First-principles data

With r²SCAN, quasi-harmonic to first order, we obtain for Hf2ZrO3 [P-62m] an αc (300 K, r²SCAN) of 9.5 ×10⁻⁶ K⁻¹.

Calculations on SrPb4Se5 [I4/m] (temperature: 600, bands: hse06, carriers: holes, doping: 19) with perturbation theory (r²SCAN) yield a high-frequency dielectric constant used as input to AMSET of 12.9.

With r²SCAN+rVV10, from the Fermi surface, we obtain for Au2Cd3 [P-3m1] a ⟨ωp⟩ of 7.42 eV.

With DFT-HSE06, we obtain for chalcopyrite LiInTe2 a calculated energy gap of 2.29 eV. In the lab, LiInTe2 (I-42d) shows a band gap of 1.46 eV (chalcopyrite).

Calculations on CrVO4-type InPO4 [Cmcm] (wavelength: 150, thickness: 2000, diameter: 80, bias: 5, gap: HSE06, bands: semilocal) with HSE06, with r²SCAN's spin-orbit correction yield a calculated photodiode band gap of 4.47 eV.

Calculations on CaYTe2 [P-3m1] with DFT-r2SCAN yield a spin polarization of the current (negative for minority spin) of 0.00 %, a smallest principal value of the plasma frequency tensor of 0.64 eV, an ωp (maximum over directions) of 3.88 eV, a ρλ product of 32.2 10⁻¹⁶ Ω m², a resistivity–mean free path product along the most favorable axis of 21.8 10⁻¹⁶ Ω m² and a highest ρλ among the transport axes of 643.6 10⁻¹⁶ Ω m².

With DFT-HSE06, we obtain for Mg4HgS5 [R3m] a cell volume per atom of 23.3 Å³ per atom.

With DFT-r2SCAN, we obtain for WC-type NbN(10-11) surface [P-6m2] an E_surf of 3.04 J/m².

Calculations on TeSe2O6 [P21] with r²SCAN+rVV10 yield a net spin moment of 0.00 Bohr magnetons per atom.

With r²SCAN+D4, we obtain for NbSI2 [C2] an elastic shear modulus of 15 GPa and an elastic modulus of 36 GPa.

Calculations on Ag3CuSi2Te6(101) surface [P1] with r²SCAN+rVV10 (remark: may be polar) yield an E_surf of 0.43 J/m².

With DFT-r2SCAN, we obtain for ZnAl4 [I4/m] a density of 3.67 g/cm³, a formation energy with respect to competing phases of 29 meV per atom, an E_coh of 3.14 eV atom⁻¹ and an electronic density of states at the Fermi level N(EF) of 0.34 per eV per atom.